Calculated properties

Crystal, System, Functional, Remark, Result
amorphous phase of SiO2, "reaction Si-O + H2O → Si-OH + H-O of one molecule with one Si-O bond, attack on the Si of an SiO4 unit at one 1.61 Å bond chosen for a low saddle point, leaving O shared by 2 Si with a bridging angle of 132°", transition-state theory on r2SCAN+rVV10, not checked against measurements; a learned potential made the glass; a higher saddle may lie on the way; no tunnelling or back reaction, base-10 logarithm of the ZPE-inclusive rate prefactor in s⁻¹ at 900 °C 10.9
bridged organosilica glass (SiCOH) with 25% CH2 and 75% O bridges (simulated as Si32C16O48H32), "reaction Si-C + HCl → Si-Cl + H-C of one molecule with one Si-C bond, site selected for a low-lying product state, Si–C distance 1.9 Å, first shell of 1 O and 3 C for the attacked Si, 2 H and 2 Si for the leaving C, Si–C–neighbor angles 108°, 109°, 117°", transition-state theory on r2SCAN+rVV10, not checked against measurements; the glass is a bond-switching model; no tunnelling or back reaction, base-10 logarithm of the ZPE-inclusive rate prefactor in s⁻¹ at 900 °C 13.4
organosilicate glass (SiCOH) with CH3/Si = 2/3 (Si27C18O45H54 model), "reaction Si-CH3 + NH3 → Si-NH2 + CH4 of one molecule with one Si-CH3 bond, site selected as typical, Si–C distance 1.84 Å, first shell of 3 O and 1 C for the attacked Si, 3 H and 1 Si for the leaving C, Si–C–neighbor angles 109°, 111°, 113°", transition-state theory on r2SCAN+rVV10, not checked against measurements; the glass is a bond-switching model; no tunnelling or back reaction, base-10 logarithm of the ZPE-inclusive rate prefactor in s⁻¹ at 25 °C 14.0; log10 of the first-order rate constant in s⁻¹ at 400 °C for a molecule adjacent to the bond -6.4; log10(r/s⁻¹) for the per-bond rate r at 400 °C and an equilibrium gas pressure of 1 bar -10.9; base-10 logarithm of the ZPE-inclusive rate prefactor in s⁻¹ at 400 °C 12.7; log10 of the first-order rate constant in s⁻¹ at 900 °C for a molecule adjacent to the bond 1.3; log10(r/s⁻¹) for the per-bond rate r at 900 °C and an equilibrium gas pressure of 1 bar -3.6
non-crystalline SiC hydrogenated to 42 at.% H (cell formula Si40C44H60), "reaction Si-H + HF → Si-F + H2 of one molecule with one Si-H bond, cleavage of one typical 1.49 Å bond between the attacked Si (bonded to 2 H, 2 C) and H (bonded to 1 Si)", transition-state theory on r2SCAN+rVV10, not checked against measurements; the glass is a bond-switching model; no tunnelling or back reaction, base-10 logarithm of the ZPE-inclusive rate prefactor in s⁻¹ at 900 °C 12.8
borosilicate glass with four B to 15 Si (modelled as Si30B8O72), "reaction Si-O + H2O → Si-OH + H-O of one molecule with one Si-O bond, at one 1.63 Å bond picked as typical, with the attacked Si bonded to 4 O, and the leaving O to 2 Si at an angle of 140° to the bond", transition-state theory on r2SCAN+rVV10, not checked against measurements; the glass is a bond-switching model; no tunnelling or back reaction, base-10 logarithm of the ZPE-inclusive rate prefactor in s⁻¹ at 900 °C 11.0
hydrogenated amorphous silicon carbon nitride (SiCN:H) with 39 at.% H (model composition Si36N22C28H54), "reaction Si-N + H2S → Si-SH + H-N of one molecule with one Si-N bond, at one 1.79 Å bond selected for low product energy, attacked Si coordinated by 4 N, leaving N by 3 Si, Si–N–Si angles of 112° and 127° to the breaking bond", transition-state theory on r2SCAN+rVV10, not checked against measurements; the glass is a bond-switching model; no tunnelling or back reaction, base-10 logarithm of the ZPE-inclusive rate prefactor in s⁻¹ at 25 °C 11.9; log10 of the first-order rate constant in s⁻¹ at 400 °C for a molecule adjacent to the bond -21.8; log10(r/s⁻¹) for the per-bond rate r at 400 °C and an equilibrium gas pressure of 1 bar -25.6; base-10 logarithm of the ZPE-inclusive rate prefactor in s⁻¹ at 400 °C 11.3; log10 of the first-order rate constant in s⁻¹ at 900 °C for a molecule adjacent to the bond -7.9; log10(r/s⁻¹) for the per-bond rate r at 900 °C and an equilibrium gas pressure of 1 bar -12.5
amorphous phase of Si4O5N2, "reaction Si-O + NH3 → Si-NH2 + H-O of one molecule with one Si-O bond, attack at the Si of one SiO2N2 unit, 1.65 Å bond picked for low saddle-point energy, leaving O shared by 2 Si with a bridging angle of 91°", transition-state theory on r2SCAN+rVV10, not checked against measurements; a learned potential made the glass; no tunnelling or back reaction, base-10 logarithm of the ZPE-inclusive rate prefactor in s⁻¹ at 900 °C 13.7
amorphous phase of GeO2, "reaction Ge-O + HF → Ge-F + H-O of one molecule with one Ge-O bond, attack on the Ge of an GeO4 unit at one 1.73 Å bond chosen for a low saddle point, leaving O shared by 2 Ge with a bridging angle of 130°", transition-state theory on r2SCAN+rVV10, "not checked against measurements; a learned potential made the glass; other bonds change too; rough, as the saddle's unstable mode wasn't resolved; the attacked bond doesn't fully break; no tunnelling or back reaction", base-10 logarithm of the ZPE-inclusive rate prefactor in s⁻¹ at 25 °C 13.3; log10 of the first-order rate constant in s⁻¹ at 400 °C for a molecule adjacent to the bond 9.7; log10(r/s⁻¹) for the per-bond rate r at 400 °C and an equilibrium gas pressure of 1 bar 7.1; base-10 logarithm of the ZPE-inclusive rate prefactor in s⁻¹ at 400 °C 12.8; log10 of the first-order rate constant in s⁻¹ at 900 °C for a molecule adjacent to the bond 10.8; log10(r/s⁻¹) for the per-bond rate r at 900 °C and an equilibrium gas pressure of 1 bar 6.3
amorphous SiBCN with 8% H (modelled as Si28B24N54C8H10), "reaction Si-N + NH3 → Si-NH2 + H-N of one molecule with one Si-N bond, at one 1.67 Å bond picked as typical, with the attacked Si bonded to 3 N and 1 C, and the leaving N to 3 Si at angles of 124° and 140° to the bond", transition-state theory on r2SCAN+rVV10, not checked against measurements; the glass is a bond-switching model; other bonds change too; the attacked bond doesn't fully break; no tunnelling or back reaction, base-10 logarithm of the ZPE-inclusive rate prefactor in s⁻¹ at 25 °C 15.4; base-10 logarithm of the ZPE-inclusive rate prefactor in s⁻¹ at 400 °C 14.3; base-10 logarithm of the ZPE-inclusive rate prefactor in s⁻¹ at 900 °C 14.0
fluorosilicate glass (SiOF) with 7% F (modelled as Si36F8O68), "reaction Si-F + NH3 → Si-NH2 + HF of one molecule with one Si-F bond, at one 1.58 Å bond picked as typical, with the attacked Si bonded to F at 1.58, O at 1.61, O at 1.61 and O at 1.61 Å, and the leaving F to 1 Si", transition-state theory on r2SCAN+rVV10, not checked against measurements; the glass is a bond-switching model; no tunnelling or back reaction, base-10 logarithm of the ZPE-inclusive rate prefactor in s⁻¹ at 25 °C 14.3; log10 of the first-order rate constant in s⁻¹ at 400 °C for a molecule adjacent to the bond 3.4; log10(r/s⁻¹) for the per-bond rate r at 400 °C and an equilibrium gas pressure of 1 bar -0.8; base-10 logarithm of the ZPE-inclusive rate prefactor in s⁻¹ at 400 °C 13.4; log10 of the first-order rate constant in s⁻¹ at 900 °C for a molecule adjacent to the bond 7.4; log10(r/s⁻¹) for the per-bond rate r at 900 °C and an equilibrium gas pressure of 1 bar 1.9
"SiCO glass without hydrogen (carbon content 9 at.%, represented by Si42C10O64)", "reaction Si-C + H2O → Si-OH + H-C of one molecule with one Si-C bond, local geometry of one 2.05 Å bond selected for an energetically low transition state: target Si linked to 2 O and 2 C, outgoing C to 4 Si with back bonds at 100°, 101° and 113° to the reacting bond", transition-state theory on r2SCAN+rVV10, not checked against measurements; the glass is a bond-switching model; no tunnelling or back reaction, base-10 logarithm of the ZPE-inclusive rate prefactor in s⁻¹ at 25 °C 10.8; log10 of the first-order rate constant in s⁻¹ at 400 °C for a molecule adjacent to the bond 5.1; log10(r/s⁻¹) for the per-bond rate r at 400 °C and an equilibrium gas pressure of 1 bar 1.5; base-10 logarithm of the ZPE-inclusive rate prefactor in s⁻¹ at 400 °C 10.6; log10 of the first-order rate constant in s⁻¹ at 900 °C for a molecule adjacent to the bond 7.3; log10(r/s⁻¹) for the per-bond rate r at 900 °C and an equilibrium gas pressure of 1 bar 2.8
amorphous phase of Si2N2O, "reaction Si-N + HBr → Si-Br + H-N of one molecule with one Si-N bond, single site selected for low ETS, d(Si–N) = 1.72 Å, attacked Si bonded to 1 O + 3 N, leaving N to 3 Si, ∠Si–N–Si = 87° and 122° from this bond", transition-state theory on r2SCAN+rVV10, not checked against measurements; a learned potential made the glass; the highest of 2 saddles; the attacked bond doesn't fully break; no tunnelling or back reaction, base-10 logarithm of the ZPE-inclusive rate prefactor in s⁻¹ at 900 °C 12.9
BPSG oxide with atomic ratios B/Si = 3/14 and P/Si = 2/14 (simulation cell Si28B6P4O75), "reaction B-O + H2O → B-OH + H-O of one molecule with one B-O bond, local geometry of one site picked for a low-energy final state: 1.36 Å bond from the attacked B (3 O ligands) to the leaving O (bound to 1 B and 1 Si, 149° apart)", transition-state theory on r2SCAN+rVV10, not checked against measurements; the glass is a bond-switching model; no tunnelling or back reaction, base-10 logarithm of the ZPE-inclusive rate prefactor in s⁻¹ at 900 °C 12.1
"H-containing amorphous SiOCN (11 at.% H, simulated as Si40O40N18C10H14)", "reaction Si-N + H2 → Si-H + H-N of one molecule with one Si-N bond, at one 1.74 Å bond picked for a low transition state, with the attacked Si bonded to 1 O, 1 N and 2 C, and the leaving N to 1 H and 2 Si at angles of 113° and 121° to the bond", transition-state theory on r2SCAN+rVV10, not checked against measurements; the glass is a bond-switching model; the highest of 2 saddles; no tunnelling or back reaction, base-10 logarithm of the ZPE-inclusive rate prefactor in s⁻¹ at 900 °C 9.2
amorphous phase of ZrSiO4, "reaction Si-O + H2O → Si-OH + H-O of one molecule with one Si-O bond, for cleavage of an individual 1.67 Å Si–O bond chosen for a low-lying transition state, target Si bearing 4 O, departing O shared by 1 Si and 2 Zr at 98° and 105° to that bond", transition-state theory on r2SCAN+rVV10, "not checked against measurements; a learned potential made the glass; other bonds change too; includes the molecule's move from another atom, where it may react more easily; rough, as the saddle's unstable mode wasn't resolved; no tunnelling or back reaction", base-10 logarithm of the ZPE-inclusive rate prefactor in s⁻¹ at 25 °C 13.6; base-10 logarithm of the ZPE-inclusive rate prefactor in s⁻¹ at 400 °C 13.2; base-10 logarithm of the ZPE-inclusive rate prefactor in s⁻¹ at 900 °C 13.1
"amorphous silicon nitride with 20 at.% incorporated H (SiN:H, simulated as Si44N62H26)", "reaction Si-N + HF → Si-F + H-N of one molecule with one Si-N bond, at one 1.86 Å bond selected for low product energy, attacked Si coordinated by 4 N, leaving N by 3 Si, Si–N–Si angles of 120° and 128° to the breaking bond", transition-state theory on r2SCAN+rVV10, not checked against measurements; the glass is a bond-switching model; no tunnelling or back reaction, base-10 logarithm of the ZPE-inclusive rate prefactor in s⁻¹ at 25 °C 13.5; log10 of the first-order rate constant in s⁻¹ at 400 °C for a molecule adjacent to the bond 7.6; log10(r/s⁻¹) for the per-bond rate r at 400 °C and an equilibrium gas pressure of 1 bar -0.6; base-10 logarithm of the ZPE-inclusive rate prefactor in s⁻¹ at 400 °C 12.9; log10 of the first-order rate constant in s⁻¹ at 900 °C for a molecule adjacent to the bond 9.7; log10(r/s⁻¹) for the per-bond rate r at 900 °C and an equilibrium gas pressure of 1 bar 1.9
OSG (SiCOH) with one methyl group per Si atom (modeled as Si22C22O33H66), "reaction Si-O + HBr → Si-Br + H-O of one molecule with one Si-O bond, single typical site: bond length 1.63 Å, Si under attack with 3 O and 1 C neighbors, departing O with 2 Si neighbors and a bond angle of 133°", transition-state theory on r2SCAN+rVV10, "not checked against measurements; the glass is a bond-switching model; rough, as the saddle's unstable mode wasn't resolved; no tunnelling or back reaction", base-10 logarithm of the ZPE-inclusive rate prefactor in s⁻¹ at 25 °C 10.5; log10 of the first-order rate constant in s⁻¹ at 400 °C for a molecule adjacent to the bond 2.3; log10(r/s⁻¹) for the per-bond rate r at 400 °C and an equilibrium gas pressure of 1 bar -5.1; base-10 logarithm of the ZPE-inclusive rate prefactor in s⁻¹ at 400 °C 11.1; log10 of the first-order rate constant in s⁻¹ at 900 °C for a molecule adjacent to the bond 6.2; log10(r/s⁻¹) for the per-bond rate r at 900 °C and an equilibrium gas pressure of 1 bar -0.8
amorphous phase of TiO2, "reaction Ti-O + H2O → Ti-OH + H-O of one molecule with one Ti-O bond, representative scissile bond of 2.02 Å, attacked Ti center 6-fold coordinated by O, departing O 3-fold by Ti, angled 101° and 138° from that bond", transition-state theory on r2SCAN+rVV10, "not checked against measurements; a learned potential made the glass; other bonds change too; includes the molecule's move from another atom, where it may react more easily; rough, as the saddle's unstable mode wasn't resolved; the attacked bond doesn't fully break; a higher saddle may lie on the way; no tunnelling or back reaction", base-10 logarithm of the ZPE-inclusive rate prefactor in s⁻¹ at 25 °C 13.0; base-10 logarithm of the ZPE-inclusive rate prefactor in s⁻¹ at 400 °C 13.0; base-10 logarithm of the ZPE-inclusive rate prefactor in s⁻¹ at 900 °C 12.9
a-SiO_x with x = 1.75 (simulation cell: Si40O70), "reaction Si-O + H2O → Si-OH + H-O of one molecule with one Si-O bond, a single typical 1.62 Å bond between the attacked Si (bound to 4 O) and the leaving O (bound to 2 Si, bond angle 127°)", transition-state theory on r2SCAN+rVV10, not checked against measurements; the glass is a bond-switching model; no tunnelling or back reaction, base-10 logarithm of the ZPE-inclusive rate prefactor in s⁻¹ at 900 °C 11.1
OSG network (SiCOH) of composition Si30C10O55H30 with a third as many CH3 groups as silicon atoms, "reaction Si-O + H2O → Si-OH + H-O of one molecule with one Si-O bond, a single typical 1.6 Å bond between the attacked Si (bound to 4 O) and the leaving O (bound to 2 Si, bond angle 164°)", transition-state theory on r2SCAN+rVV10, not checked against measurements; the glass is a bond-switching model; a higher saddle may lie on the way; no tunnelling or back reaction, base-10 logarithm of the ZPE-inclusive rate prefactor in s⁻¹ at 25 °C 12.3; log10 of the first-order rate constant in s⁻¹ at 400 °C for a molecule adjacent to the bond -2.7; log10(r/s⁻¹) for the per-bond rate r at 400 °C and an equilibrium gas pressure of 1 bar -7.2; base-10 logarithm of the ZPE-inclusive rate prefactor in s⁻¹ at 400 °C 11.8; log10 of the first-order rate constant in s⁻¹ at 900 °C for a molecule adjacent to the bond 3.3; log10(r/s⁻¹) for the per-bond rate r at 900 °C and an equilibrium gas pressure of 1 bar -2.1
amorphous SiOₓ with x = 1.5 (modelled as Si44O66), "reaction Si-O + H2O → Si-OH + H-O of one molecule with one Si-O bond, at one 1.63 Å bond picked as typical, with the attacked Si bonded to 4 O, and the leaving O to 2 Si at an angle of 156° to the bond", transition-state theory on r2SCAN+rVV10, not checked against measurements; the glass is a bond-switching model; no tunnelling or back reaction, base-10 logarithm of the ZPE-inclusive rate prefactor in s⁻¹ at 900 °C 11.6
"P-doped silica glass (PSG, atomic P/Si = 1/8, Si32P4O74 supercell)", "reaction Si-O + H2O → Si-OH + H-O of one molecule with one Si-O bond, a single typical 1.62 Å bond between the attacked Si (bound to 4 O) and the leaving O (bound to 2 Si, bond angle 148°)", transition-state theory on r2SCAN+rVV10, not checked against measurements; the glass is a bond-switching model; no tunnelling or back reaction, base-10 logarithm of the ZPE-inclusive rate prefactor in s⁻¹ at 900 °C 12.5
amorphous As2Se3, "reaction As-As + H2O → As-OH + H-As of one molecule with one As-As bond, at one 2.57 Å bond picked as typical, with the attacked As bonded to 2 Se and 1 As, and the leaving As to 2 Se and 1 As at angles of 96° and 97° to the bond", transition-state theory on r2SCAN+rVV10, not checked against measurements; a learned potential made the glass; the highest of 2 saddles; a higher saddle may lie on the way; no tunnelling or back reaction, base-10 logarithm of the ZPE-inclusive rate prefactor in s⁻¹ at 900 °C 12.6